Q: What does DFT-HSE06 give for Ta2AlC MAX phase (external pressure of 10 GPa)?
A: The volume is 13.6 Å³/atom.

Task: estimate the DFT-PBEsol result for CoCuSn (I4mm) (external pressure of 8 GPa).
Answer: volume 13.3 Å³/atom

Task: estimate the WC result for Cs2KInH4 (Cm).
Answer: volume 25.2 Å³/atom

Task: estimate the DFT-HSE06 result for LaY2In3Se6 (C2/m) (56% unlike-species pairs, C2/m ordering).
Answer: volume 29.8 Å³/atom

Task: estimate the PET-OMAD-S (machine-learned potential) result for InGa5B2P8 (R3m).
Answer: volume 18.4 Å³/atom

Q: What does DFT-r2SCAN give for CoSnCl6 (R-3)?
A: The volume is 22.8 Å³/atom.

Task: estimate the DFT-PBEsol result for Hg3Zn4Te7 (R3m) (14% unlike-species pairs, R3m ordering).
Answer: volume 30.8 Å³/atom

Task: estimate the DFT (LDA) result for D022 vanadium trialuminide.
Answer: volume 14.1 Å³/atom

Task: estimate the HSE12 result for Ti4V2Ge5 (Ibam).
Answer: volume 14.8 Å³/atom

Task: estimate the DFT-r2SCAN result for RuNi5 (Amm2) (biaxially strained by +3.6% in the (010) plane) (remark: doubtful).
Answer: volume 11.7 Å³/atom

Q: What does DFT-r2SCAN give for AgCu4NiSn2 (Pmm2)?
A: The volume is 14.6 Å³/atom.

Task: estimate the PBE+U result for Li2MnAs2O7 (C2/c).
Answer: volume 14.8 Å³/atom

Task: estimate the SCAN result for Zr3TiSe (Pm-3m).
Answer: volume 24.1 Å³/atom

Q: What does SevenNet-l3i5 (machine-learned potential) give for ScAlTa2O8 (I-4)?
A: The volume is 10.5 Å³/atom.

Task: estimate the DFT-r2SCAN result for TiMoSi2C4 (P3m1).
Answer: volume 11.7 Å³/atom

Q: What does rev-vdW-DF2 give for TiSn2PtS8 (Cm) (at 2 GPa)?
A: The volume is 19.8 Å³/atom.

Task: estimate the DFT-r2SCAN result for Y3ScO6 (R-3) (uniaxial strain ∥ [0001]: +4.5%).
Answer: volume 14.4 Å³/atom

Task: estimate the MACE-MPA-0 (machine-learned potential) result for Tl2CoSnTe4 (I-42m).
Answer: volume 33.1 Å³/atom

Q: What does DFT-PBEsol give for Cu2GeTe3 (copper germanium telluride) (Imm2) (uniaxial strain ∥ [001]: -0.5%)?
A: The volume is 26.1 Å³/atom.

Q: What does MACE-MPA-0 (machine-learned potential) give for MnTiCl6 (R-3)?
A: The volume is 24.1 Å³/atom.

Q: What does DFT-r2SCAN give for In5GaNAs5 (Cm)?
A: The volume is 25.0 Å³/atom.

Task: estimate the WC result for Pd3CuO (Pm-3m).
Answer: volume 13.6 Å³/atom

Q: What does rVV10 give for tetragonal CHN (external pressure of 1 GPa)?
A: The volume is 11.4 Å³/atom.

Q: What does BEEF-vdW give for H4CoO2F2 (C2/m)?
A: The volume is 9.2 Å³/atom.